DFT results

formula & symmetry & case & functional & plasma frequency ω$_{p}$ of the free electrons [eV] \\
\hline
IrSn & P2$_{1}$3, #198 & wavelength: 633, thickness: 10 & PBEsol, from the optical spectrum & 1.50 \\
Zr$_{4}$CN$_{3}$ & R$\bar{3}$m, #166 & wavelength: 800, thickness: 10 & PBEsol, from the optical spectrum & 6.97 \\
MgGaGe & P4/nmm, #129 & - & r²SCAN, from the optical spectrum & 7.23 \\
CaCd$_{2}$In & Fm$\bar{3}$m, #225 & - & r²SCAN, from the optical spectrum & 6.66 \\
KInCl & P4/nmm, #129 & - & r²SCAN+rVV10, from the optical spectrum & 4.78 \\
MgPd2Sn2 & P-3m1 & wavelength: 633, thickness: 10 & PBEsol, from the optical spectrum & 4.79 \\
LiIrSn2 & Fm-3m & wavelength: 633, thickness: 10 & PBEsol, from the optical spectrum & 5.08 \\
Sr$_{2}$Re$_{2}$O$_{3}$N$_{3}$ & R$\bar{3}$m, #166 & - & r²SCAN, from the optical spectrum & 5.40 \\
BaZn$_{13}$ & Fm$\bar{3}$c, #226 & - & r²SCAN, from the optical spectrum & 3.56 \\
Na$_{3}$C & P$\bar{3}$, #147 & wavelength: 633, thickness: 10 & r²SCAN+rVV10, from the optical spectrum & 4.90 \\
SrPd$_{2}$Be$_{2}$ & I4/mmm, #139 & wavelength: 633, thickness: 10 & PBEsol, from the optical spectrum & 4.73 \\
Li$_{2}$PdPt & P$\bar{6}$m2, #187 & wavelength: 633, thickness: 10 & r²SCAN, from the optical spectrum & 6.62 \\
LiIrGa & P6$_{3}$/mmc, #194 & - & r²SCAN, from the optical spectrum & 6.24 \\
Rb$_{3}$BrF & P3m1, #156 & - & r²SCAN, from the optical spectrum & 2.02 \\
Li$_{2}$MgGe$_{3}$ & I4$_{1}$/amd, #141 & - & r²SCAN, from the optical spectrum & 5.56 \\
Sr$_{2}$Cu$_{2}$Hg & R$\bar{3}$m, #166 & wavelength: 555, thickness: 10 & PBEsol, from the optical spectrum & 3.94 \\
Rb$_{2}$Au$_{3}$ & Immm, #71 & - & r²SCAN, from the optical spectrum & 4.03 \\
Mg2Pb & Pnma & - & r²SCAN, from the optical spectrum & 3.56 \\
CaGaGe & P$\bar{6}$m2, #187 & - & r²SCAN, from the optical spectrum & 4.72 \\
BaCaGe4 & P6/mmm & wavelength: 800, thickness: 10 & PBEsol, from the optical spectrum & 4.84 \\
Mg2AlSi3 & P4/mmm & wavelength: 310, thickness: 10 & r²SCAN, from the optical spectrum & 10.03 \\
HfGeS & P4/nmm & - & r²SCAN+rVV10, from the optical spectrum & 3.22 \\
Na$_{2}$BaCu$_{3}$P$_{3}$ & P$\bar{6}$m2, #187 & - & r²SCAN+rVV10, from the optical spectrum & 4.19 \\
BaPtSn & P$\bar{6}$m2, #187 & wavelength: 532, thickness: 10 & PBEsol, from the optical spectrum & 4.36 \\